With LDA, we obtain for EuOsB4 (Cmmm) an attenuation length at a wavelength of 30.4 nm from time-dependent DFT of 23.6 nm, an attenuation length at a wavelength of 58.4 nm from time-dependent DFT of 8.6 nm, a 30.4 nm reflectivity calculated with time-dependent DFT of 1.91 % and a 58.4 nm reflectivity calculated with time-dependent DFT of 14.7 %.

Calculations on TlRb5S4 (P-42m) with LDA yield an attenuation length at a wavelength of 30.4 nm from time-dependent DFT of 52.4 nm, an attenuation length at a wavelength of 58.4 nm from time-dependent DFT of 13.0 nm, a 30.4 nm reflectivity calculated with time-dependent DFT of 0.28 %, a 58.4 nm reflectivity calculated with time-dependent DFT of 4.1 % and an attenuation length at λ = 30.4 nm normalized to its value at λ = 58.4 nm of 4.0.

Calculations on UW4C4 (P4/m) with r2SCAN yield an attenuation length at a wavelength of 30.4 nm from time-dependent DFT of 16.6 nm, an attenuation length at a wavelength of 58.4 nm from time-dependent DFT of 5.9 nm, a 30.4 nm reflectivity calculated with time-dependent DFT of 0.70 % and a 58.4 nm reflectivity calculated with time-dependent DFT of 25.7 %.

Calculations on RhTcSi2 (P21) with LDA yield an attenuation length at a wavelength of 30.4 nm from time-dependent DFT of 16.9 nm, an attenuation length at a wavelength of 58.4 nm from time-dependent DFT of 8.4 nm, a 30.4 nm reflectivity calculated with time-dependent DFT of 0.82 % and a 58.4 nm reflectivity calculated with time-dependent DFT of 29.4 %.

Calculations on AlRe2 (I4/mmm) with r2SCAN yield an attenuation length at a wavelength of 30.4 nm from time-dependent DFT of 51.3 nm, an attenuation length at a wavelength of 58.4 nm from time-dependent DFT of 6.3 nm, a 30.4 nm reflectivity calculated with time-dependent DFT of 0.28 % and a 58.4 nm reflectivity calculated with time-dependent DFT of 31.1 %.

With LDA, we obtain for Li5MgSiP (P-6m2) an attenuation length at a wavelength of 30.4 nm from time-dependent DFT of 626.8 nm, an attenuation length at a wavelength of 58.4 nm from time-dependent DFT of 101.2 nm, a 30.4 nm reflectivity calculated with time-dependent DFT of 0.02 %, a 58.4 nm reflectivity calculated with time-dependent DFT of 1.4 % and an attenuation length at λ = 30.4 nm normalized to its value at λ = 58.4 nm of 6.2.

With r2SCAN, we obtain for IrRh (R-3m) an attenuation length at a wavelength of 30.4 nm from time-dependent DFT of 13.2 nm, an attenuation length at a wavelength of 58.4 nm from time-dependent DFT of 3.6 nm, a 30.4 nm reflectivity calculated with time-dependent DFT of 2.38 % and a 58.4 nm reflectivity calculated with time-dependent DFT of 29.4 %.

Calculations on LiPCl6 (R-3) with LDA yield an attenuation length at a wavelength of 30.4 nm from time-dependent DFT of 341.6 nm, an attenuation length at a wavelength of 58.4 nm from time-dependent DFT of 10.4 nm, a 30.4 nm reflectivity calculated with time-dependent DFT of 0.39 %, a 58.4 nm reflectivity calculated with time-dependent DFT of 10.9 % and an attenuation length at λ = 30.4 nm normalized to its value at λ = 58.4 nm of 33.0.

With LDA, we obtain for Nb2CP (P63/mmc) an attenuation length at a wavelength of 30.4 nm from time-dependent DFT of 8.2 nm, an attenuation length at a wavelength of 58.4 nm from time-dependent DFT of 10.0 nm, a 30.4 nm reflectivity calculated with time-dependent DFT of 3.01 % and a 58.4 nm reflectivity calculated with time-dependent DFT of 28.7 %.

Calculations on Rh6ScP4 (P-6m2) with LDA yield an attenuation length at a wavelength of 30.4 nm from time-dependent DFT of 12.0 nm, an attenuation length at a wavelength of 58.4 nm from time-dependent DFT of 7.3 nm, a 30.4 nm reflectivity calculated with time-dependent DFT of 2.0 % and a 58.4 nm reflectivity calculated with time-dependent DFT of 21.7 %.

Calculations on HfMgN2 (R-3m) with LDA yield an attenuation length at a wavelength of 30.4 nm from time-dependent DFT of 13.9 nm, an attenuation length at a wavelength of 58.4 nm from time-dependent DFT of 11.3 nm, a 30.4 nm reflectivity calculated with time-dependent DFT of 0.82 % and a 58.4 nm reflectivity calculated with time-dependent DFT of 13.1 %.

Calculations on Ir3Si (I4/mcm) with LDA yield an attenuation length at a wavelength of 30.4 nm from time-dependent DFT of 13.9 nm, an attenuation length at a wavelength of 58.4 nm from time-dependent DFT of 4.9 nm, a 30.4 nm reflectivity calculated with time-dependent DFT of 2.42 % and a 58.4 nm reflectivity calculated with time-dependent DFT of 27.4 %.

With LDA, we obtain for A15 AlNb3 an attenuation length at a wavelength of 30.4 nm from time-dependent DFT of 8.6 nm, an attenuation length at a wavelength of 58.4 nm from time-dependent DFT of 20.4 nm, a 30.4 nm reflectivity calculated with time-dependent DFT of 2.5 % and a 58.4 nm reflectivity calculated with time-dependent DFT of 11.0 %.

With LDA, we obtain for Li2SiCl6 (P-31m) an attenuation length at a wavelength of 30.4 nm from time-dependent DFT of 339.6 nm, an attenuation length at a wavelength of 58.4 nm from time-dependent DFT of 10.2 nm, a 30.4 nm reflectivity calculated with time-dependent DFT of 0.40 %, a 58.4 nm reflectivity calculated with time-dependent DFT of 11.9 % and an attenuation length at λ = 30.4 nm normalized to its value at λ = 58.4 nm of 33.3.

With LDA, we obtain for RbBS4 (C2/c) an attenuation length at a wavelength of 30.4 nm from time-dependent DFT of 103.0 nm, an attenuation length at a wavelength of 58.4 nm from time-dependent DFT of 12.5 nm, a 30.4 nm reflectivity calculated with time-dependent DFT of 0.35 %, a 58.4 nm reflectivity calculated with time-dependent DFT of 8.3 % and an attenuation length at λ = 30.4 nm normalized to its value at λ = 58.4 nm of 8.3.

With LDA, we obtain for Pt4RuNbSi (P4/mmm) an attenuation length at a wavelength of 30.4 nm from time-dependent DFT of 9.9 nm, an attenuation length at a wavelength of 58.4 nm from time-dependent DFT of 5.5 nm, a 30.4 nm reflectivity calculated with time-dependent DFT of 2.68 % and a 58.4 nm reflectivity calculated with time-dependent DFT of 22.1 %.